With rev-vdW-DF2, we obtain for S3W (space group P-421m, no. 113) (at 1.5 GPa) a volume per atom of 27.4 Å³ per atom.
Calculations on SSeSn (space group P3m1, no. 156) (P3m1 order with 40% unlike pairs) with r²SCAN (remark: doubtful: it includes the strain energy of another functional's geometry) yield an E_form of -0.44 eV atom⁻¹.